DFT results

formula & symmetry & case & observed & theory & remark & result \\
\hline
In4Ga4P5As3 & Cm & - & - & MS2 & - & hole mass (harmonic mean over directions) 0.131 m_e \\
K4ClBr3 & Cmmm & - & - & DFT-PBE & doubtful & hole mass (harmonic mean over directions) 1.221 m_e \\
TiSi3O8 & R3m & [0001]–[1-100] shear strain: +1.12% & - & DFT (LDA) & doubtful: the differences between the cells may be largely numerical noise or rounding & hole mass (harmonic mean over directions) 1.450 m_e \\
Li4PH & I41/a & - & - & DFT-PBE & - & hole mass (harmonic mean over directions) 1.295 m_e \\
CuBF4 & Cmcm & - & - & RPBE & doubtful & hole mass (harmonic mean over directions) 8.128 m_e \\
Y2GaInN4 & R3m & - & - & DFT-PBE & - & hole mass (harmonic mean over directions) 0.642 m_e \\
AgPO3 & Fd-3m & - & - & DFT-r2SCAN & doubtful & hole mass (harmonic mean over directions) 1.642 m_e \\
Na3H6TaO7 & R3 & +2.4% (0001) biaxial strain, out-of-plane dimension fixed & - & DFT-PBE & doubtful & hole mass (harmonic mean over directions) 5.632 m_e \\
LiBS2 & P3m1 & +1% uniaxial strain parallel to [0001] & - & DFT-r2SCAN & - & hole mass (harmonic mean over directions) 0.900 m_e \\
La2ScAlO6 & I4/m & - & - & DFT-PBEsol & - & hole mass (harmonic mean over directions) 1.019 m_e \\
PbCl2-type CaF2 & - & uniaxially strained by -3% along [010], zero transverse strain & - & PBEsol+D3(BJ) & - & hole mass (harmonic mean over directions) 2.232 m_e \\
Ta3NbO10 & Pm & at 10 gigapascals & - & DFT-PBE & - & hole mass (harmonic mean over directions) 1.827 m_e \\
SiGe & P3m1 & +2% (10-10) biaxial strain, out-of-plane dimension fixed & - & GFN1-xTB (tight binding) & doubtful: the gap is so narrow that the bands may be inverted & hole mass (harmonic mean over directions) 0.138 m_e \\
MgZnTi2O6 & C2/c & - & - & rSCAN & - & hole mass (harmonic mean over directions) 3.501 m_e \\
Na2SiBrI5 & I4mm & - & - & DFT-r2SCAN & doubtful & hole mass (harmonic mean over directions) 0.975 m_e \\
CdS & P63mc & in the unit cell of CdSe & unstrained CdS (P63mc): hole mass 0.8 m_e (300 K) & DFT (LDA) & - & hole mass (harmonic mean over directions) 0.251 m_e \\
Sr2ZrTiO6 & P4/mmm & at 15 GPa & - & DFT-r2SCAN & doubtful & hole mass (harmonic mean over directions) 1.288 m_e \\
RbKBrI & P4/mmm & - & - & revPBE+D3 & - & hole mass (harmonic mean over directions) 1.505 m_e; shear modulus (Hill average) 5.71 GPa; Young's modulus (Hill average) 14.57 GPa; elastic constant C11 17.65 GPa; elastic constant C12 10.80 GPa \\
Ba2HgZnO4 & P2 & - & - & DFT-PBE & - & hole mass (harmonic mean over directions) 4.934 m_e \\
W4Se5Te3 & Cm & - & - & PBE+D3(BJ) & doubtful & hole mass (harmonic mean over directions) 1.125 m_e \\
Mg2CdZn3O6 & P3m1 & - & - & mBJ & - & hole mass (harmonic mean over directions) 1.359 m_e \\
Ba3Y2O5F2 & I4/mmm & in the unit cell of Ba3In2O5F2 & - & DFT (LDA) & - & hole mass (harmonic mean over directions) 1.200 m_e \\
HfZrTi2O8 & Pmmm & - & - & DFT-PBE & - & hole mass (harmonic mean over directions) 2.453 m_e \\
Cd4Mn2S3Se3 & P3m1 & - & - & PBEsol+U & - & hole mass (harmonic mean over directions) 0.328 m_e; largest spin moment on one atom 4.576 μB \\
Ge2ZrTiO8 & P2 & - & - & DFT-PBE & doubtful & hole mass (harmonic mean over directions) 3.341 m_e \\
InS & - & sheet & - & PBE+SOC & - & hole mass (harmonic mean over directions) 3.464 m_e \\
ScB5N6 & R32 & at 1 GPa & - & DFT (LDA) & doubtful & hole mass (harmonic mean over directions) 2.169 m_e \\
W2MoS4Se2 & - & sheet, +2% biaxial strain in its plane & - & DFT-PBEsol & - & hole mass (harmonic mean over directions) 2.367 m_e; energy relative to the unstrained cell 11.48 meV/atom; mean in-plane stress, positive in tension 3.133 N/m \\
BaSnF6 & R-3 & - & - & DFT-PBE & doubtful & hole mass (harmonic mean over directions) 4.098 m_e \\
ZrSi3O8 & C2 & at 9 gigapascals & - & DFT-PBEsol & doubtful & hole mass (harmonic mean over directions) 1.512 m_e \\
CaCN2 & R-3m & +1% (0001) biaxial strain, out-of-plane dimension fixed & - & DFT-r2SCAN & - & hole mass (harmonic mean over directions) 0.887 m_e; energy relative to the unstrained cell 1.271 meV/atom; mean in-plane stress, positive in tension 1.348 GPa \\
TiMoN2O2 & C2/m & +1% biaxial strain in the (010) plane, other dimensions held & - & GLLB-SC & doubtful & hole mass (harmonic mean over directions) 2.413 m_e \\